{"compound": "Mn5Sb3O14", "space_group": "P31m", "method": "PBE+U", "unit-cell parameter a [Å]": 8.874, "cell parameter along the c axis [Å]": 4.872}
{"compound": "In3NPAs", "space_group": "Imm2, no. 44", "method": "r2SCAN", "unit-cell parameter a [Å]": 4.025, "lattice parameter b [Å]": 4.029, "cell parameter along the c axis [Å]": 16.80, "D_calc [g/cc]": 5.662, "⟨dNN⟩ [Å]": 2.408}